DFT results

crystal, space group, case, functional, remark, E_form [eV]
BaCdP₂O₇ (barium cadmium pyrophosphate), "P-1, triclinic", "P_Cd× defect, 44-atom cell, from the pure elements", DFT-LDA, doubtful: it includes the strain energy of another functional's geometry, 2.93
ZnAs₂ (zinc diarsenide), "I4₁22, tetragonal", "Va_As× defect, 24-atom cell, As-rich", HSE06 hybrid DFT, doubtful: it includes the strain energy of another functional's geometry, 2.01
In₆AsSb₅, "C2, monoclinic", "Va_Sb× defect (site 2 of 5), 36-atom cell, from the pure elements", HSE06 hybrid DFT, doubtful: it includes the strain energy of another functional's geometry, 2.67
HfCo₂Ga, "Fm-3m, cubic", "Va_Hf× defect, 32-atom cell, from the pure elements", r2SCAN meta-GGA, -, 4.71